Computed values

| compound | symmetry | system | theory | computed band gap [eV] |
|---|---|---|---|---|
| Ba2SnTiO6 | P4/mmm | -1.6% biaxial strain in the (001) plane | GGA-PBE | 2.30 |